Calculations on C3H6N2S (space group P21/c, No. 14) (pressurized to 2 GPa) with PET-OMAD-S+D3(BJ) (machine-learned potential) yield a lowest optical-branch frequency at the BZ center (negative for an imaginary mode) of 36.43 cm-1.